We ran DFT-PBEsol on w-GaN:Y with Y at 16.7% of cation sites ((0001) film at +1% biaxial strain, one quasi-random Ga40Y8N48 cell) (remark: not checked against measurements) and found that its v_L along c at constant D is 6.85 km/s. When an isolated neutral As–Pb atom pair (lowest electronic state found, head-on collision, by centre-of-mass energy) is calculated with scalar-relativistic MP2 (remark: not checked against measurements; lacks spin-orbit coupling, which matters here), the apsis of the collision at 1 eV is 1.921 angstrom, the apsis of the collision at 3 eV is 1.837 angstrom, the apsis of the collision at 10 eV is 1.665 angstrom, the apsis of the collision at 30 eV is 1.447 angstrom and the apsis of the collision at 100 eV is 1.179 angstrom. We ran DLPNO-CCSD(T)/CBS//B3LYP-D4 plus ωB97M-V/SMD solvation on the aqueous cleavage of the Si-H bond of Si(OSiH3)(SiH3)(OH)-H (a cluster model of silicon with oxygen) by water (3 further explicit waters, in pure water, associative path) (remark: this method missed its lab check) and found that its Gibbs energy change ΔG for forming the prereaction complex from the separated reactants at 25 °C is 19.1 kJ/mol, its Gibbs free energy of the first transition state (Si-O bond formation and 2 H transfers) relative to the separated reactants at 25 °C is 99.8 kJ/mol, its Gibbs free energy of the intermediate (adduct) relative to the separated reactants at 25 °C is 92.8 kJ/mol, its relative Gibbs energy of TS2 (Si-H cleavage and H transfer, 25 °C, separated reactants = 0) is 103.4 kJ/mol and its Gibbs free energy of the product complex relative to the separated reactants at 25 °C is -71.6 kJ/mol. When (benzene)(1,3-cyclohexadiene)ruthenium adsorbed on Si0.5Ge0.5(100)-(2×1), with one H on each dimer atom (coverage 0.82 per nm², intact) is calculated with r²SCAN+rVV10 (remark: one random arrangement of the alloy; at best metastable, as a reacted form is lower in r2SCAN+rVV10), the adsorbate net charge from Bader analysis is 0.00 e and the adsorbate-induced shift of the vacuum level is -0.23 eV. We ran r²SCAN+rVV10//rev-vdW-DF2 on the reaction Sc(MeCp)2* → Sc(cyclo[C(CH2)CHCHCHCH])(MeCp)* + H* on Sc/Si-terminated ScSi(010) (axes c < a < b) (remark: the same calculation in rev-vdW-DF2 missed its lab check; the barrier may be too low, as DFT didn't follow the whole path) and found that its E_a from the adsorbed reactant is 1.19 eV. When a complex of a Si atom occupying an In lattice site and a N atom occupying an O lattice site (Si_In–N_O) in bixbyite indium(III) oxide (Ia-3) (charge +3, C1 symmetry, local vibrational mode: the highest of 6, mainly a stretch of O-N) is calculated with HSE06 at r²SCAN's lattice (remark: its lab check passed, but had no case like this), the harmonic vibrational wavenumber is 1156 1/cm. We ran transition-state theory on HSE06-D3(BJ)//r²SCAN+rVV10 on isopropoxodimethylaluminium adsorbed on a full inhibitor layer of bis(dimethylamino)dimethylsilane (bound by SiMe2(NMe2)2 + H* → SiC4H12N* + C2H7N; 2.1 per nm²) on amorphous SiO2 with 4.1 OH per nm² (1.45 nm² cell, gas at 10 Pa) (remark: not checked against measurements; one patch of a glass that a learned potential made; the slab has a lower form; with estimated vibrations) and found that its common logarithm of the fraction of sites occupied by the intact molecule at equilibrium at 250 °C, disregarding reactions is -4.0. When an isolated pair of neutral Be and Y atoms (lowest electronic state found, relative to the separate atoms) is calculated with scalar-relativistic PBE0 (remark: not checked against measurements), the potential energy of interaction with the atoms 0.8 Å apart is 91.58 eV, the potential energy of interaction with the atoms 0.9 Å apart is 59.50 eV, the potential energy of interaction with the atoms 1 Å apart is 38.58 eV, the potential energy of interaction with the atoms 1.1 Å apart is 25.13 eV, the potential energy of interaction with the atoms 1.2 Å apart is 16.61 eV and the potential energy of interaction with the atoms 1.3 Å apart is 11.27 eV. When interstitial H in amorphous In-Zn oxide (In:Zn = 1:1) (162-atom sample no. 6) is calculated with DFT-HSE06 (remark: a learned potential made the glass; not checked against measurements; the RPA puts such levels lower in energy; the trap may ionise in a larger cell), the E_C − ε(+1/-1) with each charge state at its lowest-energy site is -0.63 eV. When a C atom (bonded to 2 C and N) of intact adsorbed aniline on amorphous Al2O3 surface with F at an areal density of 7.2 atoms/nm² (coverage 0.90 per nm²) is calculated with r²SCAN ΔSCF on r²SCAN+rVV10 geometries (remark: its lab check passed, but had no case like this; one small patch, and a learned potential made the glass; the surface is metastable, as it has a lower form; a bond of the surface opens), the C 1s binding energy (referenced to the vacuum level of the adsorbate-free surface, calibrated to one measured line) is 292.24 eV. When an O atom (bonded to 2 In and 1 Ga; 3.76 Å from the defect) at interstitial H (charge +1; as a hydroxyl; nearest metals Zn at 2.4 Å, Zn at 2.4 Å, In at 2.6 Å, Zn at 2.8 Å and Zn at 2.9 Å) in amorphous phase of In-Ga-Zn-O with 3:1:1 cation stoichiometry is calculated with DFT-r2SCAN (remark: such values missed their lab check; a learned potential made the glass), the ¹⁷O C_Q is -3.86 MHz and the EFG tensor asymmetry is 0.82. When a shorted capacitor of wurtzite Al0.67Sc0.33N (0001) on Pt(111) and under Al(111) (8 cation planes thick, ordered alloy with zigzag chains of the rarer cation, fcc Pt and fcc Al strained to fit the film, abrupt single-domain model) is calculated with RPBE on r²SCAN+rVV10 geometries (remark: not checked against measurements; an electrode reconstructed), the Φ_Bn(P↑) − Φ_Bn(P↓), averaged over both interfaces is -0.29 eV and the energy asymmetry between the polar states, E(P_up) − E(P_down) is 2.24 J/m^2. When an Ag atom occupying a Ga lattice site (Ag_Ga) in gallium(III) arsenide (charge -2) is calculated with DFT-r2SCAN, the d_Ag–As (4 nearest As) is 2.51 angstrom and the radial force constant k_r between Ag and each of its 4 nearest As neighbours is 4.9 eV/Å². We ran rev-vdW-DF2 on substitutional Al at the Ru site 4.2 Å below the Ru/Si-terminated (110) surface of CsCl-type RuSi and found that its Al height above the topmost atoms of the clean surface is -4.16 angstrom, its distance of Al from the ideal lattice position is 0.08 angstrom, its shortest Al–Si distance is 2.60 angstrom, its shortest Al–Ru distance is 2.74 angstrom, its q_Bader(Al) is 1.88 e and its maximum displacement of the host atoms is 0.13 angstrom. When a Zn atom (neighbours O at 1.90, 1.98 and 2.10 Å; H at 1.68 Å; nearest metal Zn at 2.78 Å; 1.68 Å from the defect) at an O vacancy holding one H (charge 0; as H on metal; the missing O was bonded to 1 Ga and 3 Zn; nearest metals Ga at 2.0 Å, Zn at 2.0 Å, Zn at 2.3 Å, Zn at 2.6 Å and Ga at 3.5 Å) in amorphous Ga-Zn oxide (Ga:Zn = 1:2) is calculated with HSE06 on r²SCAN geometries (remark: not checked against measurements; a learned potential made the glass; the isotropic part lacks core polarization; this form is never the stable one in HSE06), the a_iso(⁶⁷Zn) is 15.6 MHz, the principal ⁶⁷Zn hyperfine coupling constant of smallest magnitude is 14.2 MHz, the ⁶⁷Zn hyperfine principal value (intermediate in magnitude) is 14.6 MHz and the largest-magnitude principal value of the ⁶⁷Zn hyperfine tensor is 17.9 MHz. We ran HSE06 ΔSCF on r²SCAN geometries on an O atom (neighbours Ga at 1.83 Å (which has 4 O), Zn at 1.83 Å (3 O), Zn at 1.94 Å (4 O); 2.72 Å from the defect) at an O vacancy holding one H (charge -1; as H on metal; the missing O was bonded to 1 In, 1 Ga and 2 Zn; nearest metals Ga at 1.9 Å, Zn at 2.4 Å, Zn at 2.5 Å, In at 2.9 Å and Ga at 3.4 Å) in amorphous InGaZnO4 generated with a cooling rate of 270 K/ps (remark: not checked against measurements; a learned potential made the glass; it may ionize in a larger cell; metals trap two of the electrons, and in HSE06 such forms are almost never as stable as charge +1; without the cell's charged background, about 0.2 eV higher per unit of positive charge) and found that its O 1s core-level shift (CLS) from the mean O binding energy in the pristine film is 0.44 eV. When the reaction Si-O + NH3 → Si-NH2 + H-O of one molecule with one Si-O bond in Si32P4O74 supercell representing PSG with Si/P = 8 (at one 1.6 Å bond picked as typical, with the attacked Si bonded to 4 O, and the leaving O to 2 Si at an angle of 161° to the bond) is calculated with r²SCAN+rVV10 (remark: the glass is a bond-switching model; the attacked bond doesn't fully break), the zero-point energy correction to the transition-state energy relative to the free gas and the empty glass is 0.05 eV. When the reaction Ru(Me-amd)(CO)* → Ru(CO)* + Me-amd* on Ru(0001) precovered with 9.8 O per nm² (1.02 nm² cell, Me-amd: N,N'-dimethylacetamidinate) is calculated with harmonic transition-state theory on rev-vdW-DF2 (remark: this method missed its lab check on clean surfaces' barriers; DFT didn't follow the whole path), the log10 of the forward rate coefficient in s⁻¹ at 200 °C is -1.2, the log10 of the forward rate coefficient in s⁻¹ at 300 °C is 0.8, the log10 of the forward rate coefficient in s⁻¹ at 400 °C is 2.3 and the log10 of the reverse rate constant in s⁻¹ at 300 °C, per site at unit coverages is 3.5. When bismuth-doped ZrO2 in the polar Pca2_1 phase, Bi on 18.8% of cation sites with compensating V_O on 4.69% of O sites (stress-free, one quasi-random Zr26Bi6O61 cell) is calculated with DFT-PBEsol (remark: not checked against measurements; a more distorted form of the stress-free polar phase is lower), the mean electronic dielectric constant is 5.80. We ran r²SCAN+rVV10 on a free-standing (001) slab of monoclinic (P21/c) Hf0.5Zr0.5O2 with 7 cation layers (Hf and Zr in alternate planes, bare) (remark: not checked against measurements) and found that its effective coordination number (ECoN) of cation layer 7 from the higher-vacuum-level surface is 4.9. We ran rev-vdW-DF2 on r²SCAN+rVV10 geometries on the reaction Si-N + NH3 → Si-NH2 + H-N of one molecule with one Si-N bond in Si3N4 (amorphous) (at one 1.65 Å bond picked for a low transition state and for a low product, with the attacked Si bonded to 4 N, and the leaving N to 3 Si at angles of 118° and 132° to the bond) (remark: the same calculation in r2SCAN+rVV10 missed its lab check on reaction energies; a learned potential made the glass; the attacked bond doesn't fully break) and found that its energy of reaction from the separated gas molecule and glass, negative when energetically favored is -0.18 eV. We ran PBEsol + Boltzmann transport with a constant mean free path on Pd2In (Pnma) (r2SCAN structure, axes b < a < c) (remark: the same calculation in r2SCAN missed its lab check; the mean Hall coefficient's sign depends on the scattering that is assumed; so anisotropic that a polycrystal's value can lie far from the mean) and found that its 295 K ordinary Hall coeff. (low field, B along a, − for electrons, + for holes) is 0.731 ×10⁻¹⁰ m³/C, its normal Hall coefficient at 295 K (low field along b, negative for n-type conduction) is -2.93 ×10⁻¹⁰ m³/C, its 295 K low-field ordinary Hall coefficient (B along c, electrons negative, holes positive) is 1.53 ×10⁻¹⁰ m³/C and its direction-averaged initial slope dρ_H/dB of the ordinary Hall resistivity at 295 K (negative if electron-like) is -0.223 ×10⁻¹⁰ m³/C. We ran r²SCAN+rVV10 on a surface Ni atom (bonded to 5 Si, and to 2 C of the adsorbate; 0.2 Å above the adsorbate-free surface's top heavy atom) beside reacted MgCp2 (split into C5H5Mg (on Ni) and C5H5 (on Ni and Si)) on pristine NiSi(010) in the Pnma setting with b as the smallest lattice parameter (coverage 0.89 per nm²) (remark: the thin slab distorts; the surface is metastable, as it has a lower form; other products may be lower) and found that its shortest Ni–Si bond length is 2.31 angstrom, its d_max(Ni–Si) is 2.62 angstrom, its shortest Ni(surface)–C(adsorbate) bond length is 2.21 angstrom and its longest surface–adsorbate Ni–C bond is 2.26 angstrom. We ran r²SCAN on r²SCAN+rVV10 geometries on the reaction Si-C + HF → Si-F + H-C of one molecule with one Si-C bond in hydrogenated amorphous silicon carbide (SiC:H) with 42% H (modelled as Si40C44H60) (mean over 3 typical bonds) (remark: the same calculation in r2SCAN+rVV10 missed its lab check on reaction energies; the glass is a bond-switching model) and found that its energy of reaction from the separated gas molecule and glass, negative when energetically favored is -0.15 eV.